Simulation summary

When V randomly substituted for Si in hexagonal VSi$_2$ in P6$_2$22 (c = 5.8/100 per lattice site, or 9% relative to Si sites only) is calculated with r²SCAN on PBEsol geometries, the density of states at the Fermi level is 0.50 states/(eV atom).

When one W atom on free-standing graphene with a four-atom hole (one C and its three neighbours) is calculated with RPBE on r²SCAN+rVV10 geometries (remark: the same calculation in r2SCAN+rVV10 missed its lab check), the E$_b$ at the lowest-energy site, relative to the free atom (positive = bound) is 5.16 eV and the energy at the most stable site relative to an adatom on the pristine sheet is -5.11 eV.

We ran r²SCAN on Al-site Cr in cubic AlRu in Pm-3m (remark: it's magnetic in only some functionals; its electronic state is unsure) and found that its point-defect relaxation volume from a 216-site supercell calculation is -1.8 Å^3, its shortest defect–Ru distance is 2.58 angstrom, its Q$_{Bader}$(Cr), defect atom is 0.87 e and its on-site magnetic moment of the Cr point defect, component along the net moment of the supercell is 0.00 μB.

When the gas-phase dissociation SiCl2(OtBu)⁺ → SiCl2⁺ + OtBu is calculated with ωB97M-V//ωB97X-D3(BJ) (remark: not checked against measurements), the ΔE$_{diss}$(0 K) is 5.75 eV.

When an In atom (with a share of the trapped electrons; neighbours O at 2.16, 2.17, 2.23 and 2.27 Å; nearest metal Ga at 2.75 Å; 1.75 Å from the defect) at an O vacancy (charge 0; the missing O was bonded to 2 In, 1 Ga and 1 Zn; nearest metals Ga at 1.6 Å, In at 1.7 Å, Zn at 2.1 Å, In at 2.5 Å and In at 3.5 Å) in a-InGaZnO (In:Ga:Zn = 2:3:1) is calculated with r²SCAN ΔSCF (remark: not checked against measurements; a learned potential made the glass), the In 3d chemical shift in binding energy, referenced to the average of all In sites in the defect-free film is -0.14 eV.

When the aqueous cleavage of the Si-Si bond of SiH3-SiH3 (a cluster model of silicon) by two HF (3 further explicit waters, etchant at 1 mol/L, its parts already together, direct path with no adduct) is calculated with ωB97M-V/SMD//B3LYP-D4 (remark: this method missed its lab check), the electronic energy of the pre-reaction complex with respect to the separated reactants is -16.2 kJ/mol, the electronic energy of the transition state relative to the separated reactants (Si-F forms, Si-Si breaks and 5 H transfers) is 72.6 kJ/mol and the electronic energy of the post-reaction complex with respect to the separated reactants is -107.6 kJ/mol.

When an F atom (bonded to Ir of the surface) of the adsorbed product of the step MoF6 → MoF5* + F* on bare Ir(111) (coverage 0.98 per nm²) is calculated with r²SCAN+rVV10 (remark: the product may have lower forms), the F–Ir bond length to the surface is 1.94 angstrom and the vertical distance above the highest heavy atom of the adsorbate-free surface is 2.0 angstrom.

When an O atom (of a hydroxyl; neighbours Ga at 1.83 Å (which has 4 O); H at 0.969 Å; 0.97 Å from the defect) at interstitial H (charge -1; as a hydroxyl; nearest metals Ga at 2.3 Å, Ga at 2.8 Å, In at 3.3 Å, In at 3.3 Å and In at 3.6 Å) in amorphous phase of InGaZnO$_4$ (270 K/ps quench) is calculated with HSE06 ΔSCF on r²SCAN geometries (remark: a learned potential made the glass; metals trap two of the electrons, and in HSE06 such forms are almost never as stable as charge +1; without the cell's charged background, about 0.2 eV higher per unit of positive charge), the O 1s chemical shift in binding energy, referenced to the average of all O sites in the defect-free film is 0.66 eV.

We ran ωB97X-D3(BJ) on gaseous GeCl and found that its electric dipole magnitude is 1.72 D.

We ran DD-RSH-CAM on Si-site C in alpha-quartz SiO$_2$ in P3$_2$21 (remark: the host's gap may be too wide) and found that its (1+/0) CTL above the VBM is 3.16 eV, its (1+/0) CTL below the CBM is 7.76 eV, its (0/2−) CTL above the VBM is 9.76 eV and its (0/2−) CTL below the CBM is 1.16 eV.

We ran HSE06 on F at an interstitial site neighboring As at a substitutional site in diamond cubic Si (lowest-energy configuration for each charge state) (remark: the pair may not be bound) and found that its (2+/0) CTL above the VBM is 0.26 eV, its pressure coefficient of the (+2/0) transition level relative to the valence band maximum is -20 meV/GPa and its d(E$_C$ − E$_T$)/dp, +2/0 level is 2 meV/GPa.

We ran RPBE on rescaled r²SCAN geometries on the bound S–vacancy pair, with the vacancy on the N site, in cubic TiN in Fm-3m (relative to the defect-free crystal, S adjacent to 6 Ti, H$_2$S as S source and H$_2$ as by-product, pure N as reservoir for the removed N) (remark: not checked against measurements) and found that its solution energy E$_{sol}$ excluding zero-point energy is 3.08 eV and its E$_{sol}$ incl. r2SCAN ZPE is 3.03 eV.

We ran RPBE//rev-vdW-DF2 on the reaction C2H4* → 2 CH2* on Sc/Si-terminated ScSi(010) (axes c < a < b) (remark: the program warned about an electronic state) and found that its transition-state energy relative to the adsorbed reactant is 2.07 eV and its energy of the activated complex relative to the reactant in the gas phase is 1.72 eV.

When a Ga atom (bonded to 5 O; 3.80 Å from the defect) at an O vacancy holding two H (charge +2; as one H on metal and a hydroxyl; the missing O was bonded to 1 Ga and 3 Zn; nearest metals Ga at 1.7 Å, Zn at 2.1 Å, Zn at 2.2 Å, Zn at 2.7 Å and Ga at 3.0 Å) in a-InGaZnO (In:Ga:Zn = 1:3:2) is calculated with r²SCAN (remark: not checked against measurements; a learned potential made the glass; includes a lasting rearrangement of the glass; without the cell's charged background, about 0.2 eV higher per unit of positive charge; with the core hole its sign may differ), the Ga 1s binding energy shift in the initial-state approximation, relative to the Ga mean in the pristine film is 0.15 eV and the initial-state gallium 1s core-electron binding energy minus that of the same atom without the defect is 0.19 eV.

When Zn-site K in zincite (ZnO) (in the q = -1 charge state) is calculated with r²SCAN (remark: such values missed their lab check), the initial-state O 1s core-level binding-energy shift relative to the perfect crystal, averaged over 3 atoms 2.4 Å from the defect center is -1.36 eV, the O 1s initial-state CLS (binding-energy scale, perfect-crystal reference) of one atom at a distance of 2.5 Å from the defect centre is -1.20 eV, the O 1s initial-state CLS (binding-energy scale, perfect-crystal reference) of one atom at a distance of 3.3 Å from the defect centre is -0.21 eV and the initial-state O 1s core-level binding-energy shift relative to the perfect crystal, averaged over 3 atoms 5.0 Å from the defect center is -0.47 eV.

We ran rev-vdW-DF2 on the reaction Ru(OH)* + H* → Ru* + H$_2$O* on Ru(10-11) (remark: this method puts whole depositions too far uphill) and found that its reaction energy with each species adsorbed separately is 0.99 eV.

We ran optB88-vdW//r²SCAN+rVV10 on the reaction Ti(NMe2)4 → Ti(NMe2)3* + NMe2* (Ti(NMe2)4 = tetrakis(dimethylamido)titanium) on clean molybdenum (110) surface (slab cell with a surface area of 1.12 nm²) (remark: not checked against measurements) and found that its adsorbed-product state energy with respect to the isolated reactants is -2.74 eV.

When the gas-phase reaction TaBr$_5$ + HI → TaBr$_4$I + HBr is calculated with CCSD(T)//ωB97X-D3(BJ) (remark: the same calculation in ωB97M-V missed its lab check on transition metals' reaction enthalpies), the molar reaction enthalpy Δ$_r$H at T = 298 K is 7.6 kJ/mol.

When hydrogen abstraction from H$_2$O* by acac*, yielding OH* and Hacac*, on Rh(211) (Hacac: acetylacetone (enol), acac: acetylacetonate) is calculated with rev-vdW-DF2 (remark: this method missed its lab check), the activation energy relative to the separately adsorbed reactants is 0.26 eV.

We ran r²SCAN on V_PtV_Al in trigonal Al$_3$Pt$_2$ in P-3m1 (remark: this method missed its lab check on diffusion in compounds) and found that its effective defect formation energy in the stoichiometric compound at 300 °C is 2.83 eV.

We ran harmonic transition-state theory on RPBE//rev-vdW-DF2 on [Al(CH$_3$CH(CH$_2$)CH$_3$)2(acac)](ad) → [Al(CH$_3$CH(CH$_2$)CH$_3$)(acac)](ad) + CH$_3$CH(CH$_2$)CH$_3$(ad) on IrAl(110) (Al/Ir termination) (acac: acetylacetonate) (remark: DFT didn't follow the whole path; the reactant is unbound in this method, so this means little) and found that its log10 of the rate constant of the forward reaction in s⁻¹ at 200 °C is 4.0, its log10 of the rate constant of the forward reaction in s⁻¹ at 300 °C is 5.4 and its log10 of the rate constant of the forward reaction in s⁻¹ at 400 °C is 6.3.

When gaseous IrOBr2⁻ (triplet, anion of: dibromooxoiridium) is calculated with r²SCAN-D4//ωB97X-D3(BJ) (remark: the singlet is spin-contaminated, so the true gap is probably about twice this), the ΔE$_{elec}$(singlet − triplet) is 0.12 eV.

We ran r²SCAN + harmonic transition-state theory on host Al-O bond close to the interface of an amorphous Al$_2$O$_3$ film on amorphous InGaZnO$_4$ (0.3 Å into the amorphous InGaZnO4 from interface 1, total charge 0, reaction: among the atoms of Al-O + H2, a step that breaks In-O, Zn-O, Zn-O and H-H and forms Zn-O, Zn-H, Zn-O and O-H) (remark: one path at one site in one model; a more direct path may be much lower; only H's modes are counted; no tunnelling; not checked against measurements) and found that its k$_H$/k$_D$ for the forward reaction at 125 °C is 2.3, its k$_H$/k$_D$ for the forward reaction at 400 °C is 2.1, its KIE (k$_H$/k$_D$) of the reverse reaction at 125 °C is 3.0 and its KIE (k$_H$/k$_D$) of the reverse reaction at 400 °C is 2.1.

When gaseous Mo(allyl)(CO)2 (name: (allyl)dicarbonylmolybdenum) is calculated with ωB97M-V//ωB97X-D3(BJ), the Mo 4d AO contribution to the excess-electron MO (optimized anion) is 60 %, the C 2p AO contribution to the excess-electron MO (optimized anion) is 23 %, the O 2p AO contribution to the excess-electron MO (optimized anion) is 12 % and the excess-electron orbital RMS radius (optimised anion) is 1.9 angstrom.

When thermal ALD of CuAl2 on Al-terminated θ-CuAl2(001) from Cu(dmap)2, then Al(C2H5)3 (doses: 10 Pa for 2 s then 100 Pa for 10 s, with 5 s purges, dmap: 1-dimethylamino-2-propoxide) is calculated with a mean-field microkinetic model on rev-vdW-DF2 (worse than guessing on published processes) (remark: this model missed its lab check; the precursor already loosens a ligand as it lands; the model has no sink for the precursor's carbon, so any that stays limits growth; saturation is unsure, as dense layers rebuild the surface; no growth of CuAl2, with solid C favoured; that may be false, as this functional puts deposition too far uphill; the co-reactant alone keeps depositing its own metal), the net number of Al atoms deposited per unit area per cycle at 300 °C is 0.00 atoms/nm², the net number of Cu atoms deposited per unit area per cycle at 300 °C is 0.00 atoms/nm², the net number of Al atoms deposited per unit area per cycle at 400 °C is 0.00 atoms/nm² and the net number of Cu atoms deposited per unit area per cycle at 400 °C is 0.00 atoms/nm².

We ran rev-vdW-DF2 on the reaction Ru(Me-amd)2(CO)2* → Ru(Me-amd)(CO)2* + Me-amd* on Ru/Si-terminated CsCl-type RuSi(110) (Me-amd: N,N'-dimethylacetamidinate) (remark: DFT didn't follow the whole path) and found that its d$_{TS}$(Ru-N), breaking bond is 2.09 angstrom, its transition-state imaginary-mode wavenumber with immobile slab atoms, sign dropped is 49 cm-1, its q$_{Bader}$(ads) at the TS is 0.04 e and its zero-point energy contribution to the forward activation barrier is 0.09 eV.

We ran PBEsol on HSE06 geometries on Si on Al's site in α-Al2O3 in R-3c (charge 0, spin 1/2, about C3 symmetry, nucleus: Al with 6 O at 1.84 to 1.98 Å, 3.37 Å from the atom with the most spin, mean of 3 alike) (remark: this charge is never the stable one; the isotropic part lacks core polarization) and found that its a$_{iso}$(²⁷Al) is 22.0 MHz and its ²⁷Al anisotropic hyperfine constant b (A∥ = a + 2b) is 0.92 MHz.

We ran r²SCAN+rVV10 on host In-O bond close to the interface of an amorphous HfO$_2$ film on amorphous InGaZn$_4$O$_7$ (0.7 Å into the amorphous InGaZn4O7 from interface 2, total charge 0, reaction: among the atoms of In-O + H2O, a step that breaks Zn-O, O-Hf, Hf-O, Hf-O and O-H and forms In-O, Zn-O, Hf-O and O-H) (remark: one path at one site in one model; a more direct path may be much lower; not checked against measurements) and found that its forward energy barrier is 0.47 eV and its E$_{TS}$ − E$_{FS}$ is 0.45 eV.

When O-site S in baddeleyite-type HfO$_2$ (Wyckoff 4e, neighbour shell 3 × Hf + 1 × O, d$_{avg}$ = 2.19 Å) is calculated with HSE06 (remark: a further charge may be stable; a charge may not be stable), the q$_{min}$ (lowest stable charge state) is -2 e.

When the etch step *NiCl + *Cl → NiCl2(g) (the Ni is an adatom, and takes Cl from the terrace) on NiAl(110) with 4.3 Cl per nm² on its terrace (0.92 nm² cell) is calculated with RPBE//r²SCAN+rVV10 (remark: not checked against measurements; its electronic state is in doubt), the E$_{TS}$ − E$_{IS}$ is 0.27 eV.

When c-[CCHCHCHCH]* → CHCHCHCCH* on Cu(111) is calculated with RPBE//rev-vdW-DF2, the transition-state energy relative to the adsorbed reactant is 1.91 eV.

When the gas-phase silylation In(CH3)3 + SiH4 → In(SiH3)(CH3)2 + CH4 is calculated with ωB97X-D3(BJ), the molar reaction entropy Δ$_r$S at T = 298 K and p = 1 bar is 0.5 J/(mol K) and the zero-point vibrational energy contribution to the heat of reaction is 7.0 kJ/mol.